OsGaTl (I4mm)
functional: r2SCAN+rVV10
volume: 17.5 Å³ per atom

Zn5Ga2S8 (I-4m2)
functional: HSE06 hybrid DFT
computed band gap: 3.06 eV

Zn2CdTeO6 (R3)
functional: SevenNet-l3i5+D3(BJ) (machine-learned potential)
bulk modulus: 142 GPa

GeO2 (I41/amd)
functional: HISS
lowest optical phonon at the zone centre (negative if imaginary): 214.1 cm⁻¹

Mo2IrNi (Pmmm)
functional: MACE-MPA-0 (machine-learned potential)
bulk modulus: 270 GPa

LaZrAs (P4/nmm)
functional: r2SCAN meta-GGA
density of states within about 0.2 eV of the Fermi level: 0.804 states/eV per atom
Drude plasma energy (mean over directions): 2.543 eV
Drude plasma energy (in the basal plane): 2.764 eV
Drude plasma energy (along c): 2.028 eV
resistivity times mean free path, ρλ (mean over directions): 26.76 10⁻¹⁶ Ω m²
resistivity times mean free path, ρλ (in the basal plane): 23.90 10⁻¹⁶ Ω m²

CaTlInBr3Cl (No. 8)
functional: DFT-LDA
remark: doubtful: it relaxed to a cell whose proportions differ from the given one's by over 8%
electron effective mass: 0.55 electron masses

Rb5AgO2Te (P4/mmm)
functional: GAM
formation energy: -0.81 eV per atom

monoclinic zirconium(IV) molybdate (No. 15), -1.5% uniaxial strain parallel to [001]
functional: LC-ωPBE
computed smallest direct gap: 9.970 eV

Y2PtP (Amm2)
functional: BEEF-vdW
volume: 21.8 Å³ per atom

Ta4NbW5 (No. 123)
functional: PET-OMAD-S (machine-learned potential)
remark: without LO-TO splitting
highest zone-center phonon: 224 cm⁻¹

Pt5S3Se5Te2 (No. 156), -3% biaxial (0001) strain at constant perpendicular cell length
functional: HSE06+D3(BJ)
remark: doubtful: it relaxed to a cell whose proportions differ from the given one's by over 8%
density of states within about 0.4 eV of the Fermi level: 0.178 states/eV per atom
energy relative to the unstrained cell: 32.96 meV/atom
mean in-plane stress, positive in tension: -9.791 GPa

Ga5Al2P3Sb4 (R3m), +1.5% biaxial strain in the (0001) plane
functional: HSE12s+SOC
computed band gap: 0.00 eV

lead titanium oxide (No. 11)
functional: GGA-PBEsol
remark: without LO-TO splitting
highest zone-center phonon: 797 cm⁻¹
experiment: PbTiO3 (tetragonal, P4mm): highest zone-centre phonon = 794 cm⁻¹ (single crystal, A1(LO3) mode, Raman)

Rb2Li2CaZnSe4 (No. 21)
functional: GGA-PBEsol
volume: 26.8 Å³ per atom

tin difluoride (No. 12)
functional: r2SCAN+rVV10
density: 5.739 g/cm³
mean distance to the nearest neighbour: 2.239 Å
lattice constant a: 13.48 Å
lattice constant b: 3.672 Å
lattice constant c: 6.146 Å
β of the conventional cell: 116.6 °
experiment: SnF2 (monoclinic, C2/c): density = 4.875 g/cm³ (single crystal, 293 K, X-ray)